DFT results

## AgS2Y (#38)
TASK results
electron band mass: 0.56 m_0

## PbCdSnTe3 (P3m1), +3.6% biaxial strain in the (0001) plane
r²SCAN results
unit-cell edge length a: 4.647 Å
c-axis length: 10.50 Å
density: 6.945 g/cc
mean nearest-neighbour distance: 3.173 Å
shortest center-to-vertex distance in the Pb coordination polyhedron: 3.266 Å
maximum first-shell Pb–neighbour separation r_max: 3.292 Å